## GeSiO4 (space group C2221), N substituting for O (site 1 of 2), 1 in 16
WC results
total spin moment ms of the cell: 1 Bohr magnetons
maximum local spin moment: 0.754 Bohr magnetons